Calculated properties

Within G₀W₀@r2SCAN, K₃Nb₈O₁₀F₄ (space group No. 99) is found to have a narrowing of the bands at the Fermi level by G0W0 from r2SCAN of -8 %, an occupied bandwidth by G0W0 from r2SCAN of 9.02 eV and a quasiparticle weight Z at the Fermi level by G0W0 from r2SCAN of 0.653.